First-principles data

## Sn2Si3 in I-4m2, Bi substituting for Sn (site 2 of 3), 1 in 12
DFT-HSE06 results
remark: doubtful: it includes the strain energy of another functional's geometry
substitution energy: 1.26 eV

## CaMgTi2O6 (calcium magnesium titanium oxide) in R3, Cu atom occupying a Mg lattice site, site fraction 1/4
DFT-HSE06 results
remark: doubtful: it includes the strain energy of another functional's geometry
substitution energy: 4.88 eV

## rutile iridium dioxide, As atom occupying an O lattice site, site fraction 1/16
DFT-HSE06 results
substitution energy: 3.81 eV

## Ru2Al3 intermetallic in I4/mmm, Cu atom occupying a Ru lattice site, site fraction 1/10
r2SCAN+rVV10 results
substitution energy: 1.35 eV

## ordered Ba0.25Ca0.75Pd2 in P3m1, Y atom occupying a Ca lattice site (next to 4 Ca and 12 Pd), site fraction 1/9
r2SCAN+SOC results
substitution energy: -0.36 eV

## Ga6As5Sb in Pmm2, Sn atom occupying an As lattice site (site 2 of 3), site fraction 1/20
r2SCAN+SOC results
remark: doubtful: it includes the strain energy of another functional's geometry
substitution energy: 1.59 eV

## Sn3Ge8Si3 in Cm, Ga substituting for Ge (site 5 of 8), 1 in 16
optB88-vdW results
remark: doubtful: it includes the strain energy of another functional's geometry
substitution energy: -0.11 eV

## Na10SrSn12 intermetallic in I-43m, Pb atom occupying a Sn lattice site, site fraction 1/24
PET-MAD-S 1.6 (machine-learned potential) results
substitution energy: 0.06 eV

## Y5Ir2 intermetallic in P-1, Pd atom occupying an Ir lattice site, site fraction 1/8
DFT-HSE06 results
substitution energy: 0.34 eV

## ZnAl2GeN4 in I-42m, Ag atom occupying a Zn lattice site, site fraction 1/5
DFT-HSE06 results
substitution energy: 4.14 eV

## Pb4Cd3SeTe6 in P-1, Na atom occupying a Cd lattice site (site 2 of 2), site fraction 1/6
DFT-r2SCAN results
substitution energy: -0.66 eV

## HfNi3Zn2 intermetallic in P-3m1, Cu atom occupying a Zn lattice site (next to 3 Hf, 8 Ni and 3 Zn), site fraction 1/12
DFT-HSE06 results
substitution energy: 0.48 eV

## Mg2ZrTiN4 in P2/m, Nb substituting for Zr, 1 in 4
r2SCAN+SOC results
remark: doubtful: it includes the strain energy of another functional's geometry
substitution energy: 1.20 eV

## Ga5N4As in R3m, P atom occupying a N lattice site (site 2 of 4), site fraction 1/16
DFT-HSE06 results
substitution energy: 1.18 eV

## La2Ir5Ni5 in Pmmm, Pt substituting for Ir (next to 4 Ir and 4 Ni), 1 in 10
PET-OMat-S (machine-learned potential) results
substitution energy: -0.41 eV

## MoPd12Sn3 in P4/mmm, Ga substituting for Sn (site 1 of 2), 1 in 6
r2SCAN+rVV10 results
substitution energy: 0.01 eV

## Li2AgTlCl6 (lithium silver thallium chloride) in R3, Ti atom occupying a Tl lattice site, site fraction 1/4
DFT-PBEsol results
substitution energy: -3.83 eV

## orthorhombic strontium hafnate in Pnma, Mn atom occupying a Hf lattice site, site fraction 1/8
DFT-HSE06 results
substitution energy: 6.32 eV

## Ti6PdSn intermetallic in Pm-3, Zr atom occupying a Ti lattice site, site fraction 1/24
SG4 results
remark: doubtful: it includes the strain energy of another functional's geometry
substitution energy: 0.15 eV

## Ga2Al2As3Sb in Cm, Te substituting for Sb (site 2 of 2), 1 in 6
optB86b-vdW results
remark: doubtful: it includes the strain energy of another functional's geometry
substitution energy: 0.23 eV

## La2Rh3PdSn2 intermetallic in P3m1, Al atom occupying a Sn lattice site (next to 3 Pd and 3 Rh), site fraction 1/8
MACE-MPA-0 (machine-learned potential) results
substitution energy: -0.15 eV

## ramsdellite titania in Pnma, Mn atom occupying a Ti lattice site, site fraction 1/16
DFT-PBEsol results
substitution energy: 4.25 eV

## ScInGaN3 in Cc, Cd substituting for Sc, 1 in 6
DFT-r2SCAN results
substitution energy: 6.07 eV

## MoN (molybdenum mononitride) in P31c, Cu atom occupying a Mo lattice site (site 1 of 2), site fraction 1/16
DFT-HSE06 results
substitution energy: 2.62 eV